Calculated properties

LaMg2PtSi in I4mm by r²SCAN -> mean Bader charge on lanthanum atoms 1.58 e, mean Bader charge on magnesium atoms 1.50 e, mean Bader charge on platinum atoms -2.74 e, mean Bader charge on silicon atoms -1.83 e